We ran r2SCAN+rVV10 on triclinic C18H12F3NO3 [P-1, No. 2] and found that its energy above the convex hull is 267 meV per atom, its E_coh per atom is 5.29 eV/atom and its crystal density is 1.59 g/cc. We ran r2SCAN+rVV10 on Y3BBi [Pm-3m] and found that its calculated E_g is 0.00 eV.